First-principles data

Ta2NbRe2 (space group I4/mmm), (107) surface by r²SCAN → work function 4.4 eV